Relaxed structures from a DFT study of Ti at the coincidence interface of Ir(111) with β-Si3N4(0001)

They can include metastable forms and reference structures, such as a clean host or a free molecule. Learned potentials proposed many of the starting structures, and made any amorphous part.

A slab (Ir125N96Si72Ti, net moment 0.2 μB), relaxed in r2SCAN with the first 67 atoms held:
294
Lattice="13.5935 0 0 -6.7967 11.7723 0 0 0 34.08" pbc="T T F"
N 4.512 0.007 15.265
N 11.263 1.143 15.309
N 2.021 1.412 15.267
N 6.974 1.462 15.267
Si 5.238 1.579 15.294
N 4.63 4.959 15.343
N 0.153 5.286 15.309
N 8.916 5.365 15.309
N -2.256 8.92 15.267
N 1.944 9.202 15.343
N 6.962 9.406 15.343
Si -1.286 10.365 15.294
Si -4.009 11.622 15.294
Si -1.24 2.526 15.41
Si 9.57 3.73 15.41
Si -1.59 5.539 15.41
Si 5.612 6.444 15.424
Si 2.74 7.608 15.424
Si 5.184 9.514 15.424
N 11.308 3.931 15.517
N 4.512 7.856 15.495
Si 10.638 0.276 16.682
Si 7.883 1.437 16.733
Si 1.588 2.211 16.733
N 4.718 2.366 16.71
N 2.419 3.825 16.675
Si 4.221 4.007 16.731
Si 1.216 5.178 16.682
Si 8.479 6.34 16.682
N 6.784 6.451 16.665
N 2.16 6.59 16.665
N -4.545 8.058 16.675
Si -2.731 8.146 16.733
Si 7.99 9.528 16.731
Si 1.325 10.032 16.731
N -0.345 10.422 16.71
N 4.593 10.525 16.665
N -4.431 10.778 16.71
N 2.068 11.683 16.675
N -0.155 2.509 16.801
N 9.012 2.798 16.801
N -2.118 6.487 16.801
Ir 4.514 1.592 18.641
Ir 10.074 1.666 18.585
Ir 0.295 3.995 18.585
Ir 9.963 6.134 18.585
Ir -3.658 10.989 18.641
Ir -0.913 10.986 18.641
Ir -0.835 1.588 18.661
Ir 8.554 3.848 18.661
Ir 7.115 6.255 18.73
Ir -0.98 6.359 18.661
Ir 1.825 6.401 18.73
Ir 4.596 10.91 18.73
Ir 11.308 3.931 18.84
Ir 3.032 3.961 18.783
Ir 5.827 3.951 18.783
Ir 8.624 8.521 18.783
Ir 0.473 8.669 18.783
Ir 7.236 10.947 18.783
Ir 1.879 11.084 18.783
Ir 1.815 1.53 18.889
Ir 7.179 1.582 18.889
Ir 4.49 6.31 18.857
Ir 3.184 8.647 18.857
Ir 5.862 8.61 18.857
Ir -2.255 8.682 18.889
N 4.465 0.053 6.523
N 11.282 3.933 6.527
N 4.524 7.828 6.494
Si 5.212 9.525 6.518
N 6.969 1.451 6.716
N 4.528 4.986 6.719
N 0.17 5.293 6.709
N 8.821 5.372 6.705
N -2.326 8.976 6.726
N 2.107 9.286 6.73
Si -4.144 11.603 6.676
N 11.633 0.996 6.799
N 1.591 1.173 6.783
N 6.936 9.517 6.844
Ti 6.66 11.479 6.833
Si 2.85 7.877 6.942
Si -1.507 10.341 6.946
Si 5.38 1.453 6.959
Si -1.436 2.524 7.025
Si 9.578 3.989 6.96
Si -1.41 5.399 6.953
Si 5.31 6.368 6.962
N 9.06 0.033 8.037
N 2.247 3.894 8.027
Si 1.209 5.34 8.046
Si 1.541 10.168 8.04
Si 10.805 0.196 8.106
Si 7.987 1.441 8.051
Si 1.501 2.294 8.08
N 4.663 2.448 8.146
N 9.118 2.856 8.146
Si 4.009 4.116 8.055
Si 8.305 6.23 8.063
N -2.093 6.4 8.147
N 2.28 6.78 8.138
N 9.036 7.832 8.066
Si -2.801 8.06 8.052
Si 8.011 9.241 8.135
N -0.251 10.396 8.123
N 4.813 10.399 8.142
N -0.256 2.624 8.235
N 6.539 6.487 8.15
N -4.57 10.706 8.166
N 4.492 7.867 9.531
N -2.284 11.765 9.528
N 11.32 1.055 9.597
N 1.979 1.443 9.571
N 7.022 1.491 9.566
Si 5.244 1.625 9.606
Si 9.522 3.768 9.632
N 11.3 3.954 9.567
N 4.53 4.949 9.572
N 0.233 5.413 9.568
N 8.755 5.359 9.574
Si -1.529 5.577 9.623
Si 5.537 6.415 9.617
Si 2.719 7.691 9.607
N -2.265 8.861 9.568
N 1.98 9.305 9.564
N 7.019 9.28 9.608
Si 5.265 9.488 9.575
Si -1.242 10.313 9.598
Si -4.073 11.6 9.582
Si -1.261 2.506 9.68
N 9.046 0.007 11.01
Si 10.811 0.183 11.024
Si 8.005 1.441 11.005
Si 1.531 2.321 11.012
N 4.744 2.498 11.018
N 9.041 2.89 11.045
N 2.248 3.939 11.006
Si 4.013 4.123 11.013
Si 1.209 5.376 11.01
Si 8.307 6.236 11.015
N -2.047 6.419 11.045
N 6.539 6.413 11.038
N 2.237 6.824 11.034
N 9.042 7.848 11.02
Si -2.791 8.037 11.008
Si 7.999 9.284 11.036
Si 1.528 10.158 11.011
N -0.242 10.324 11.015
N 4.758 10.342 11.026
N -4.567 10.739 11.019
N -0.245 2.496 11.073
N 4.513 0.007 12.424
N 2.005 1.445 12.444
N 7.011 1.464 12.441
N -2.273 8.887 12.443
Si -1.243 10.34 12.45
Si -4.052 11.595 12.449
N 11.325 1.042 12.463
Si 5.237 1.629 12.453
Si -1.247 2.491 12.513
Si 9.541 3.752 12.496
N 11.308 3.931 12.504
N 4.528 4.974 12.461
N 0.209 5.39 12.452
N 8.795 5.36 12.453
Si -1.556 5.551 12.494
Si 5.554 6.425 12.493
Si 2.749 7.669 12.489
N 4.511 7.857 12.488
N 2.009 9.284 12.458
N 6.999 9.309 12.473
Si 5.23 9.479 12.484
Si 10.814 0.19 13.901
Si 8.01 1.444 13.881
Si 1.521 2.319 13.883
N -0.252 2.485 13.941
N 4.744 2.5 13.876
N 9.04 2.897 13.932
N 2.252 3.942 13.927
Si 4.032 4.122 13.907
Si 1.199 5.374 13.895
Si 8.318 6.228 13.897
N -2.046 6.413 13.931
N 6.558 6.425 13.917
N 2.249 6.8 13.915
N 9.033 7.855 13.931
Si -2.789 8.031 13.881
Si 7.987 9.307 13.913
Si 1.518 10.138 13.906
N -0.242 10.333 13.874
N 4.726 10.342 13.915
N -4.558 10.735 13.876
N 2.251 11.77 13.929
Ir 11.317 0.819 20.842
Ir 0.403 5.487 20.844
Ir 8.613 5.475 20.843
Ir 0.422 0.786 20.996
Ir 3.198 0.764 20.951
Ir 5.829 0.762 20.952
Ir 8.602 0.817 21.022
Ir -0.931 3.138 21.004
Ir 1.762 3.138 21.02
Ir 4.485 3.136 20.956
Ir 9.948 3.147 21.004
Ir 7.237 3.155 20.995
Ir -2.279 5.496 21.004
Ir 3.113 5.493 20.971
Ir 5.866 5.467 20.985
Ir -3.624 7.824 21.019
Ir -0.919 7.839 20.997
Ir 7.252 7.818 20.971
Ir 1.772 7.87 20.983
Ir 4.512 7.851 21.019
Ir -4.985 10.185 20.954
Ir 0.444 10.232 20.955
Ir 3.17 10.242 20.973
Ir 5.899 10.217 20.986
Ir -2.286 10.257 20.953
Ir 1.79 0 23.196
Ir 4.512 0.003 23.217
Ir 7.23 0.009 23.179
Ir 9.955 -0.001 23.189
Ir 0.422 2.351 23.202
Ir 3.149 2.354 23.18
Ir 5.869 2.363 23.196
Ir 8.591 2.372 23.204
Ir 11.303 2.352 23.188
Ir -0.918 4.71 23.185
Ir 1.793 4.722 23.189
Ir 4.499 4.707 23.186
Ir 7.221 4.724 23.196
Ir 9.948 4.72 23.185
Ir -2.273 7.059 23.204
Ir 0.449 7.069 23.196
Ir 3.142 7.075 23.193
Ir 5.87 7.054 23.193
Ir 8.582 7.062 23.19
Ir -3.638 9.418 23.178
Ir -0.92 9.421 23.196
Ir 1.795 9.436 23.186
Ir 4.526 9.426 23.194
Ir 7.243 9.414 23.186
Ir 5.867 11.762 23.195
Ir 1.791 1.57 25.412
Ir 4.506 1.572 25.39
Ir 7.227 1.578 25.413
Ir 9.952 1.58 25.393
Ir 12.665 1.572 25.403
Ir 0.427 3.929 25.391
Ir 3.143 3.927 25.394
Ir 5.871 3.93 25.4
Ir 8.589 3.933 25.403
Ir 11.309 3.928 25.404
Ir -0.921 6.281 25.403
Ir 1.788 6.282 25.404
Ir 4.51 6.282 25.403
Ir 7.235 6.279 25.404
Ir 9.953 6.277 25.393
Ir -2.279 8.638 25.413
Ir 0.435 8.637 25.401
Ir 3.154 8.639 25.401
Ir 5.874 8.636 25.402
Ir 8.597 8.629 25.395
Ir -3.639 10.988 25.391
Ir -0.924 10.999 25.39
Ir 1.797 11.002 25.395
Ir 4.514 10.998 25.404
Ir 7.23 10.991 25.4
Ir 0.436 0.785 27.582
Ir 3.156 0.786 27.575
Ir 5.869 0.786 27.576
Ir 8.59 0.795 27.575
Ir 11.304 0.787 27.575
Ir -0.929 3.146 27.576
Ir 1.787 3.139 27.573
Ir 4.513 3.146 27.56
Ir 7.228 3.143 27.579
Ir 9.953 3.146 27.577
Ir -2.284 5.491 27.577
Ir 0.438 5.495 27.576
Ir 3.149 5.498 27.569
Ir 5.871 5.494 27.576
Ir 8.591 5.501 27.576
Ir -3.638 7.85 27.573
Ir 7.231 7.848 27.569
Ir -0.926 7.855 27.579
Ir 1.79 7.852 27.575
Ir 4.512 7.852 27.576
Ir -5.007 10.206 27.56
Ir -2.285 10.209 27.578
Ir 0.437 10.205 27.56
Ir 3.155 10.209 27.569
Ir 5.876 10.21 27.575
